| compound | symmetry | system | functional | remark | result |
|---|---|---|---|---|---|
| In2GeTe | I-42d | - | vdW-DF-cx | without LO-TO splitting | top optical phonon 235 cm-1 |
| BaSr2Pb3Se5S | P1 | - | PET-MAD-S 1.6 (machine-learned potential) | - | bulk modulus 46 GPa |
| GaTi3N | Pm-3m | - | vdW-DF3-opt1 | - | density of states within about 0.4 eV of the Fermi level 1.063 states/eV per atom; highest zone-centre vibration of the computed cell 669.6 cm⁻¹ |
| Ga2Fe2Ge | P-3m1 | - | DFT-r2SCAN | not the ground state | lowest optical phonon at the zone centre (negative if imaginary) 77.38 cm⁻¹ |
| CdHgZn2S4 | R3m | -3% uniaxial strain along [11-20] | MACE-MPA-0 (machine-learned potential) | without LO-TO splitting | top optical phonon 311 cm-1 |
| Bi2MgO6 | P4_2/mnm | +1% biaxial strain in the (001) plane, other dimensions held | r²SCAN+SOC | - | energy relative to the unstrained cell 2.246 meV/atom; mean in-plane stress, positive in tension 2.760 GPa |
| GaSnRbF6 | P1 | - | DFT-PBEsol | - | density 4.318 g/cm³; lattice constant b 5.632 Å; lattice constant c 5.661 Å |
| Be4Se3O | P-43m | - | PET-OMat-S (machine-learned potential) | - | transverse speed of sound in a polycrystal 4.009 km/s; elastic Debye temperature 543.3 K |
| GaZnCaSr | F-43m | - | SevenNet-0 (machine-learned potential) | - | bulk modulus 32 GPa |
| HfPd6Zn | P4/mmm | +1.5% biaxial strain in the (001) plane | r²SCAN+D3(BJ)-ATM | - | volume 15 Å³/atom |
| SnGaInSrO6 | R3 | - | r²SCAN+D3(BJ)-ATM | - | lowest optical phonon at the zone centre (negative if imaginary) 127.9 cm⁻¹; mean electronic relative permittivity 4.083; long-wavelength refractive index (mean over directions) 2.021; birefringence (extraordinary less ordinary index) -0.030 |
| SnSiC | P-3m1 | -3% uniaxial strain along [1-100] | DFT-HSE06 | - | energy relative to the unstrained cell 10.69 meV/atom; uniaxial stress, positive in tension -6.458 GPa |
| Y2La4Pd3Pt3 | I4/mmm | - | DFT-PBEsol | - | density of states within about 0.4 eV of the Fermi level 0.767 states/eV per atom; shear modulus (Hill average) 20.62 GPa; Young's modulus (Hill average) 57.61 GPa; elastic constant C11 121.1 GPa; elastic constant C12 75.78 GPa; elastic constant C13 79.61 GPa |
| SnCs2Cl4Br2 | I4/mmm | - | MS-PBEl | - | volume 39 Å³/atom |
| Sr5S4Se | C2/m | - | DFT-PBEsol | - | mean electronic relative permittivity 4.963; long-wavelength refractive index (mean over directions) 2.228 |
| CaScNi2Ga2 | P-3m1 | - | DFT-HSE06 | without LO-TO splitting | top optical phonon 248 cm-1 |